First-principles data

r2SCAN predicts that SnGe5Si (R-3m, no. 166) has a formation energy from the elements of 0.05 eV/atom. r2SCAN gives CaNi4Si (Pnma) (no spin) a formation energy from the elements of -0.37 eV/atom. r2SCAN gives Ti7Ru10Si3 (R-3m) (no spin) a density of 8.65 g/cc, a cohesion energy of 6.39 eV/atom and a total density of states (TDOS) at E_F of 0.135 per eV per atom. r2SCAN+rVV10 gives BiP2O6F (P-1, no. 2) a calculated E_g (direct) of 5.53 eV. HSE06 predicts that Mg3VO4 (P2/c, no. 13) has a calculated E_g (direct) of 3.38 eV, a density of 4.13 g/cc and an energy relative to competing phases of 0 meV per atom. r2SCANh gives SrCa2LaMnFeNb2O12 (Cc, no. 9) (remark: the magnetic order is undecided) a max. atomic moment of 4.02 Bohr magnetons. PBEsol gives ScFe6Si6 (P6/mmm, no. 191) a max. atomic moment of 1.27 Bohr magnetons, a saturation magnetisation μ_0M_s of 0.00 T, a magnitude of the spin polarisation P at the Fermi energy of 0.00 % and a min(E_non-FM) − E_FM of -14 meV per magnetic atom. r2SCAN+U predicts that TiTa2O6 (C2/m, no. 12) has a compression modulus of 237 GPa. r2SCAN gives CoZn (P-6m2) an energy relative to competing phases of 98 meV per atom and a total density of states (TDOS) at E_F of 0.59 per eV per atom. r2SCAN+rVV10 gives Cs8Pb7ZnO12 (R3, no. 146) a compression modulus of 25 GPa. r2SCAN gives TlAuO2 (110) (Cmcm, no. 63) an ionization potential (IP) of 4.67 eV. r2SCAN gives InTa3N6 (C2/m) a density of 9.09 g/cc, an energy relative to competing phases of 61 meV per atom and a cohesion energy of 6.48 eV/atom. Measurements on CaSeO4 (phase not stated) find a formation enthalpy of -265.25 kcal/mol (298 K). r2SCAN gives CaSeO4 (P-43m) a formation energy from the elements of -1.65 eV/atom. r2SCAN+rVV10 gives LiMgZnAlTe4 (I-4, no. 82) a formation energy from the elements of -0.78 eV/atom. r2SCAN gives HfNiH3 (Cmcm, no. 63) a V/N of 7.6 A^3/atom. r2SCAN+rVV10 gives Fr3RbPt2BiSb3 (Pm) a compression modulus of 18 GPa. OFR2 predicts that VWFe6 (Amm2, no. 38) has a total magnetic moment per atom of 0.43 μ_B/atom. HSE06 predicts that Fr2CsSb (Fm-3m, no. 225) has a calculated E_g (direct) of 1.45 eV. HSE06 gives strontium dibromide (P4_2/mnm, no. 136) a calculated E_g (direct) of 5.62 eV. r2SCAN+rVV10 gives Ag2Mn4GeTe3 (P-4m2, no. 115) a formation energy from the elements of -0.17 eV/atom. r2SCAN predicts that Ti2V5Al (P4/mmm, no. 123) has a modulus of rigidity of 77 GPa and a tensile modulus of 194 GPa. r2SCAN gives Ag2IrGa (P21/m) a density of 12.46 g/cc, an energy relative to competing phases of 20 meV per atom, a cohesion energy of 4.13 eV/atom and a total density of states (TDOS) at E_F of 0.23 per eV per atom. r2SCAN gives SrMg3In (P63/mmc) a formation energy from the elements of -0.08 eV/atom. r2SCAN predicts that K3TlTi2Nb2Te8 (P-3m1, no. 164) (remark: the magnetic order is undecided) has a total magnetic moment per atom of 0.13 μ_B/atom. r2SCAN predicts that Ba2SnGeO6 (P2_1/c, no. 14) has a V/N of 16.1 A^3/atom. TASK predicts that Tb2MgS4 (Cmc2_1, no. 36) (remark: 4f levels left out) has a calculated smallest vertical gap minus fundamental gap at the TASK level of 0.43 eV. r2SCAN gives Li2Fe2Ru2O9 (P3c1, no. 158) a max. atomic moment of 3.66 Bohr magnetons, a saturation magnetisation μ_0M_s of 0.00 T and a min(E_non-FM) − E_FM of -69 meV per magnetic atom. r2SCAN+rVV10 predicts that CoTi2Te5 (P-1, no. 2) has a max. atomic moment of 1.65 Bohr magnetons, a saturation magnetisation μ_0M_s of 0.07 T, a magnitude of the spin polarisation P at the Fermi energy of 55 % and a min(E_non-FM) − E_FM of 10 meV per magnetic atom. r2SCAN gives ZrTa2Zn (P4mm, no. 99) a V/N of 18.2 A^3/atom. r2SCAN gives RhOF (Pnma) a total magnetic moment per atom of 0.00 μ_B/atom. r2SCAN+rVV10 gives Zn4InP5 (Pm) (no spin) a formation energy from the elements of -0.26 eV/atom. r2SCAN gives FeBe2B2 (C2/m, no. 12) a total magnetic moment per atom of 0.00 μ_B/atom.